- ZnAl2Mo3V6 [Immm]: WC mean density of states in a window of roughly ±0.4 eV centred on EF 1.058 states/eV per atom